{"formula": "monoclinic HfO2", "sg": "P21/c", "case": "Sn on Hf's site next to Y on Hf's site", "xc": "PBE0", "pairing energy for (Sn_Hf–Y_Hf)^0 from Sn_Hf^0 + Y_Hf^0 (positive = bound) [eV]": 0.24, "pairing energy for (Sn_Hf–Y_Hf)^- from Sn_Hf^0 + Y_Hf^- (positive = bound) [eV]": 0.09, "pairing energy for (Sn_Hf–Y_Hf)^3- from Sn_Hf^2- + Y_Hf^- (positive = bound) [eV]": -0.36}
{"formula": "alpha-quartz SiO2", "case": "Cu at an interstitial site adjacent to C on the O site (Cu_i–C_O)", "xc": "hybrid DFT (HSE06)", "pairing energy for (C_O–Cu_i)^2+ from C_O^+ + Cu_i^+ (positive = bound) [eV]": 0.27, "pairing energy for (C_O–Cu_i)^+ from C_O^0 + Cu_i^+ (positive = bound) [eV]": 1.00, "pairing energy for (C_O–Cu_i)^0 from C_O^- + Cu_i^+ (positive = bound) [eV]": 2.98, "pairing energy for (C_O–Cu_i)^- from C_O^2- + Cu_i^+ (positive = bound) [eV]": 3.39}
{"formula": "2H-MoS2", "sg": "P63/mmc", "case": "Nb on the Mo site adjacent to Cl on the S site (Nb_Mo–Cl_S)", "xc": "hybrid DFT (HSE06)", "pairing energy for (Cl_S–Nb_Mo)^0 from Cl_S^+ + Nb_Mo^- (positive = bound) [eV]": 0.71, "pairing energy for (Cl_S–Nb_Mo)^- from Cl_S^0 + Nb_Mo^- (positive = bound) [eV]": 0.23}
{"formula": "C-type Y2O3", "case": "Ge on the Y site adjacent to Ca on the Y site (Ge_Y–Ca_Y)", "xc": "hybrid DFT (HSE06)", "pairing energy for E_F = E_v + E_g/2 (positive = bound) [eV]": 0.42, "pairing energy for neutral pair from neutral constituents (positive = bound) [eV]": 4.06}
{"formula": "monoclinic ZrO2", "sg": "P21/c", "case": "Cl on O's site next to N on O's site", "xc": "hybrid DFT (HSE06)", "pairing energy for E_F = E_v + E_g/2 (positive = bound) [eV]": 0.25, "pairing energy for n-type limit, E_F = E_c (positive = bound) [eV]": 0.04, "pairing energy for neutral pair from neutral constituents (positive = bound) [eV]": 3.58}
{"formula": "wurtzite ZnO", "sg": "P63mc", "case": "N on O's site next to interstitial Li", "xc": "DFT (r2SCAN)", "pairing energy for (N_O–Li_i)^+ from N_O^0 + Li_i^+ (positive = bound) [eV]": 0.10, "pairing energy for (N_O–Li_i)^0 from N_O^- + Li_i^+ (positive = bound) [eV]": 0.64}
{"formula": "MgO", "case": "Li on the Mg site adjacent to Ga on the Mg site (Li_Mg–Ga_Mg)", "xc": "hybrid DFT (HSE06)", "pairing energy for p-type limit, E_F = E_v (positive = bound) [eV]": 0.10, "pairing energy for E_F = E_v + E_g/2 (positive = bound) [eV]": 0.46, "pairing energy for n-type limit, E_F = E_c (positive = bound) [eV]": -0.37, "pairing energy for neutral pair from neutral constituents (positive = bound) [eV]": 6.00}
{"formula": "4H-SiC", "sg": "P63mc", "case": "Sc on Si's site next to a vacancy of Si", "xc": "DFT (r2SCAN)", "remark": "Sc_Si–v_Si(0) can rearrange into a lower defect; the host may rearrange around Sc_Si–v_Si(0); Sc_Si–v_Si can rearrange into a lower defect; v_Si can rearrange into a lower defect", "pairing energy for (Sc_Si–v_Si)^0 from Sc_Si^0 + v_Si^0 (positive = bound) [eV]": 0.61}
{"formula": "h-BN", "sg": "P63/mmc", "case": "N on B's site next to a vacancy of B", "xc": "hybrid DFT (HSE06)", "remark": "the host may rearrange around N_B–v_B(-3); N_B–v_B(-3) may not be converged; v_B(-3) may not be converged; v_B can rearrange into a lower defect", "pairing energy for (N_B–v_B)^3- from N_B^0 + v_B^3- (positive = bound) [eV]": 1.13}
{"formula": "beta-Ga2O3", "case": "Ti on the Ga site adjacent to Ge on the Ga site (Ti_Ga–Ge_Ga)", "xc": "DFT (r2SCAN)", "pairing energy for (Ge_Ga–Ti_Ga)^2+ from Ge_Ga^+ + Ti_Ga^+ (positive = bound) [eV]": -0.30, "pairing energy for (Ge_Ga–Ti_Ga)^+ from Ge_Ga^+ + Ti_Ga^0 (positive = bound) [eV]": 0.03}
{"formula": "GaAs", "case": "Mg on the Ga site adjacent to Mg on the Ga site (Mg_Ga–Mg_Ga)", "xc": "hybrid DFT (HSE06)", "pairing energy for (Mg_Ga–Mg_Ga)^2- from Mg_Ga^- + Mg_Ga^- (positive = bound) [eV]": -0.28}
{"formula": "hafnon (HfSiO4)", "case": "O vacancy defect adjacent to F on the O site (v_O–F_O)", "xc": "DFT (r2SCAN)", "pairing energy for (F_O–v_O)^3+ from F_O^+ + v_O^2+ (positive = bound) [eV]": 0.24, "pairing energy for (F_O–v_O)^+ from F_O^+ + v_O^0 (positive = bound) [eV]": 0.47}